Compound; Symmetry; Case; Functional; Remark; Result
Mg7InSn2; I4/mmm, tetragonal; neutral Sn vacancy, 30-atom supercell; rev-vdW-DF2; -; density of states within about 0.4 eV of the Fermi level 0.341 states/eV per atom
HfZrTaSi6; P2, monoclinic; neutral Hf vacancy, 36-atom supercell; GGA-PBEsol; -; density of states within about 0.4 eV of the Fermi level 0.343 states/eV per atom
Pt5Ni3Ge7Si; Pm, monoclinic; As on the Ge site (site 7 of 7), 1/21 substitution; GGA-PBEsol; -; density of states within about 0.4 eV of the Fermi level 0.324 states/eV per atom
BaNi2Ge; P6_3/mmc, hexagonal; Sn on the Ge site, 1/8 substitution; HISS; -; density of states within about 0.4 eV of the Fermi level 0.490 states/eV per atom
Ti4N3; I4/mmm, tetragonal; neutral N vacancy (site 1 of 2), 35-atom supercell; HSE; -; density of states within about 0.4 eV of the Fermi level 0.441 states/eV per atom
ScNi4Au; F-43m, cubic; neutral Au on the Ni site, 24-atom supercell; optB86b-vdW; -; density of states within about 0.4 eV of the Fermi level 0.985 states/eV per atom
CaPd6As4; P-6m2; -; r²SCAN; -; density of states within about 0.4 eV of the Fermi level 0.504 states/eV per atom
Ni6BSi2; P31m; neutral Si vacancy, 27-atom cell; LDA; -; density of states within about 0.4 eV of the Fermi level 0.673 states/eV per atom
TaSn2PtSe8; Pm, monoclinic; neutral Se vacancy (site 2 of 8), 36-atom supercell; HSE06+D3(BJ); doubtful: the average over energy may be far from the value at the Fermi level itself, and can even change the other way; density of states within about 0.4 eV of the Fermi level 0.148 states/eV per atom
2Ha-TaSe2; -; Zr on the Ta site, Zr doping level: 12.5%; TM; doubtful: the cells may differ in a second way, such as a distortion that only some of them made, so their differences needn't come from the stated change; density of states within about 0.4 eV of the Fermi level 0.578 states/eV per atom
TiTaRu6; P4/mmm, tetragonal; neutral Ta vacancy, 32-atom supercell; HSE; -; density of states within about 0.4 eV of the Fermi level 0.912 states/eV per atom
VMnCo4Ga2; R-3m, rhombohedral; -; GGA-PBEsol; -; "density of states within about 0.4 eV of the Fermi level 0.575 states/eV per atom; spin polarisation near the Fermi level 56.75 %; largest spin moment on one atom 2.943 μB"
Cu11Sb3; Pm; neutral Sb-on-Cu antisite (site 1 of 11), 28-atom cell; HSE; -; density of states within about 0.4 eV of the Fermi level 0.180 states/eV per atom
Ni3Al2; Fdd2, orthorhombic; -; BEEF-vdW; -; density of states within about 0.4 eV of the Fermi level 0.609 states/eV per atom
A15 V3Sb; -; Si on the Sb site, 1/8 substitution; GGA-PBEsol; -; density of states within about 0.4 eV of the Fermi level 0.937 states/eV per atom
Co7Ge; Pmm2, orthorhombic; neutral Co vacancy (site 1 of 5), 32-atom supercell; GGA-PBEsol; -; "density of states within about 0.4 eV of the Fermi level 1.152 states/eV per atom; spin polarisation near the Fermi level -54.34 %; net spin moment of the cell 38.4 μB; largest spin moment on one atom 1.652 μB"
Ta7WC4; Pm, monoclinic; -; HSE; -; density of states within about 0.4 eV of the Fermi level 0.261 states/eV per atom
Mg3RhZn8; R3m, rhombohedral; -; LDA; doubtful; density of states within about 0.4 eV of the Fermi level 0.221 states/eV per atom
IrSn; P-3m1, trigonal; Zr on the Sn site, 1/18 substitution; GGA-PBEsol; -; density of states within about 0.4 eV of the Fermi level 0.449 states/eV per atom
NiIn2Te4; I-4, tetragonal; Pt on the Ni site, 1/5 substitution; AM05; -; density of states within about 0.4 eV of the Fermi level 0.713 states/eV per atom
Zr4CO; P2/m, monoclinic; -; r²SCAN; -; density of states within about 0.4 eV of the Fermi level 0.717 states/eV per atom
ordered Ge0.0625Si0.9375; R3, rhombohedral; P on the Si site (site 5 of 7), 1/30 substitution; r²SCAN; -; density of states within about 0.4 eV of the Fermi level 0.181 states/eV per atom
Nb9Te17Se; Cm, monoclinic; -; AM05; -; density of states within about 0.4 eV of the Fermi level 0.471 states/eV per atom
HfAuIn; P-6m2; Mg substituting for In, 1 in 12; r²SCAN; doubtful: the cells may differ in a second way, such as a distortion that only some of them made, so their differences needn't come from the stated change; density of states within about 0.4 eV of the Fermi level 0.457 states/eV per atom
YScPd; Pnma, orthorhombic; -; HSE; -; density of states within about 0.4 eV of the Fermi level 0.869 states/eV per atom
NbRuCoAl; P4mm, tetragonal; neutral Co on the Ru site (next to 4 Al, 1 Co, 4 Nb and 5 Ru), 48-atom supercell; GGA-PBEsol; not the ground state; "density of states within about 0.4 eV of the Fermi level 0.675 states/eV per atom; spin polarisation near the Fermi level 1.57 %; net spin moment of the cell 8.219 μB; largest spin moment on one atom 1.412 μB"
CaYPd6; P4/mmm, tetragonal; neutral Pd vacancy (next to 8 Pd and 4 Y), 32-atom supercell; GGA-PBEsol; -; density of states within about 0.4 eV of the Fermi level 0.712 states/eV per atom
W2Si; Fddd, orthorhombic; -; HISS; -; density of states within about 0.4 eV of the Fermi level 0.344 states/eV per atom
MoAl5; P6322; -; HSE; -; density of states within about 0.4 eV of the Fermi level 0.157 states/eV per atom
Pt3Au2; P-3m1, trigonal; Cd on the Au site, 1/14 substitution; HSE; -; density of states within about 0.4 eV of the Fermi level 0.628 states/eV per atom
Hf2ZrNb2S10; P3m1, trigonal; neutral S vacancy (site 6 of 10), 45-atom supercell; r²SCAN+D3(BJ); -; density of states within about 0.4 eV of the Fermi level 0.422 states/eV per atom
Nb2Mo2S3Se5; Cm, monoclinic; -; rev-vdW-DF2; -; density of states within about 0.4 eV of the Fermi level 0.371 states/eV per atom